NbTa2HfC4 [C2/m], neutral point defect V_Ta, 32-atom cell by PBEsol -> density of states within about 0.4 eV of the Fermi level 0.253 states/eV per atom
Hf4N3 [I4/mmm] by r2SCAN+D3(BJ)-ATM+SOC -> density of states within about 0.4 eV of the Fermi level 0.417 states/eV per atom